First-principles data

Li$_{2}$ClI (space group I-42d, No. 122) ((001) plane strained biaxially by +3%, remaining dimensions unchanged) was studied in AM05, where its orientationally averaged electronic relative permittivity ε$_{r}$,∞ equals 2.831, its orientationally averaged refractive index in the long-wavelength limit equals 1.683 and its extraordinary minus ordinary refractive index equals 0.006.